Calculated properties

formula	symmetry	case	method	density of states within about 0.4 eV of the Fermi energy [states/eV per atom]
hafnium diboride	No. 164	neutral boron vacancy (VB), 54-atom cell	DFT-r2SCAN	0.121
Si3CGe2	No. 156	neutral fluorine interstitial (F_i), 24-atom cell	revPBE	0.190